Computed values

* RuCuAl12 (Amm2, #38), substitutional cadmium on the aluminum site (CdAl) (next to 9 Al and 2 Ru), 1 in 48: DFT-r2SCAN mean distance between the dopant and its 11 nearest neighbours 2.919 Å, volume change per atom 0.834 %